DFT results

Formula, System, Method, Remark, Result
"nitrogen incorporated in place of oxygen in an amorphous oxide of In, Ga and Zn in the atomic ratio 2:3:1", "in place of an O atom that was bonded to Ga at 1.83 and 1.87 Å and In at 2.16 Å, Fermi level at the bottom of the conduction band, with 1/2 N2 and 1/2 O2 as references", r²SCAN, "a learned potential made the glass; not checked against measurements, and a related check on crystals missed; one site in one model", E^f (q = +1) 5.80 eV; E^f (q = -1) 3.91 eV
adsorbed SiH2Br on Si-terminated tetragonal WSi2(112), -, RPBE//rev-vdW-DF2, the same calculation in rev-vdW-DF2 missed its lab check, E_f [SiH4(g)/HBr(g)/H2(g) reference] -1.21 eV
"fluorine incorporated in place of oxygen in an amorphous oxide of In, Ga and Zn in the atomic ratio 1:3:2", "O site with O–Ga bonds of 1.85, 1.87 and 1.89 Å before defect formation, ε_F at the CBM, μ = ½E(F2) and ½E(O2)", DD-PBE0, "a learned potential made the glass; not checked against measurements; one site in one model; the ion has left its site, so it's more like an interstitial near a neutral vacancy", E^f (q = -1) 0.67 eV
Ru(CH3NC(CH3)NCH2)(Me-amd) adsorbed on Al-terminated RuAl(100), "Me-amd: N,N'-dimethylacetamidinate", r2SCAN+rVV10//rev-vdW-DF2, the same calculation in rev-vdW-DF2 missed its lab check, "formation energy (reference phases: Ru(s), CH4(g), NH3(g), H2(g)) 7.97 eV"
adsorbed Ta(CH3OH)(CH3O)(NH2) on ε-TaN(10-11) (N termination), -, optB88-vdW//rev-vdW-DF2, the same calculation in rev-vdW-DF2 missed its lab check, E_f [Ta(s)/CH4(g)/H2O(g)/NH3(g)/H2(g) references] -2.09 eV
"SiCl(ads) on HfSi(210) (Si-term., b < c < a)", -, rev-vdW-DF2, "this method missed its lab check; some starts fell apart, so it may be short-lived", E_f [SiH4(g)/HCl(g)/H2(g) reference] -1.39 eV
N on O's site in amorphous InGaZnO4, "at an O site originally bonded to Ga at 1.89 Å, Zn at 2.07 Å, In at 2.13 Å, Zn at 2.15 Å, Fermi level at the conduction band minimum, against ½N2 and ½O2", DD-PBE0, "a learned potential made the glass; not checked against measurements, and a related check on crystals missed; a single hole may be bound too weakly; one site in one model", E^f (q = 0) 4.68 eV
H interstitial in 1:3:6 (In:Ga:Zn) amorphous In-Ga-Zn oxide, "mean over 14 sites with 2 Zn around the site, Fermi level at the conduction band minimum, against ½H2", HSE06, a learned potential made the glass; not checked against measurements, formation energy in charge state -1 (hydride configurations only for charge -1) 0.71 eV
substitutional F on the O site in amorphous In-Ga-O (In:Ga = 1:5), "O site with O–Ga bonds of 1.85, 1.90 and 1.91 Å before defect formation, ε_F at the CBM, μ = ½E(F2) and ½E(O2)", r²SCAN, a learned potential made the glass; not checked against measurements; one site in one model, E^f (q = +1) 0.44 eV; E^f (q = -1) 0.93 eV
CH3C(O)NC adsorbed on the Cu (111) facet, -, rev-vdW-DF2, this method missed its lab check, "formation energy with CH4(g), NH3(g), H2O(g) and H2(g) as reference species 4.85 eV"
adsorbed CH3CHC on Si–Ti-terminated C54-TiSi2(131) (lattice constants ordered a < b < c), -, rev-vdW-DF2, this method missed its lab check, ΔE_f [CH4(g)/H2(g) reference] 2.21 eV
Mo((CH3)3CN)(N(CH3)2) adsorbed on Mo(111), -, r2SCAN+rVV10//rev-vdW-DF2, the same calculation in rev-vdW-DF2 missed its lab check, "formation energy (reference phases: Mo(s), CH4(g), NH3(g), H2(g)) 1.73 eV"
"nitrogen incorporated in place of oxygen in an amorphous oxide of In, Ga and Zn in the atomic ratio 5:1:3", "O site originally coordinated by two Zn (1.91, 1.98 Å) and two In (2.16, 2.23 Å), Fermi level at the CBM, relative to ½N2 and ½O2", HSE06, "a learned potential made the glass; not checked against measurements, and a related check on crystals missed; a single hole may be bound too weakly; one site in one model", E^f (q = 0) 4.93 eV
CHCHCHCHCHCH adsorbed on Al-terminated γ-TiAl(110), -, optB88-vdW//rev-vdW-DF2, the same calculation in rev-vdW-DF2 missed its lab check, ΔE_f [CH4(g)/H2(g) reference] 6.29 eV
vacant O site near the boundary between non-crystalline Al2O3 and non-crystalline InGaZnO4, "distance to interface 1 = 5.1 Å, in a-Al2O3, Al coordination number 4, E_F − E_VBM(a-InGaZnO4) = 0, μ from the O2 molecule", r²SCAN, one site in one model; a nearby site is lower; a lower state of another sort isn't counted; a lower structure may be missing; not checked against measurements, defect formation energy E_f for q = +2 1.63 eV
CH2CH adsorbed on Mo/Si-terminated tetragonal MoSi2(110), -, RPBE//rev-vdW-DF2, the same calculation in rev-vdW-DF2 missed its lab check, ΔE_f [CH4(g)/H2(g) reference] 2.31 eV